Calculated properties

the process LaOF(g) + e⁻ → LaF(g) + O⁺(g) + 2e⁻ was studied in B2GP-PLYP-D3(BJ)//ωB97X-D3(BJ) (remark: not checked against measurements), where its thermochemical reaction threshold ΔE(0 K) equals 20.92 eV.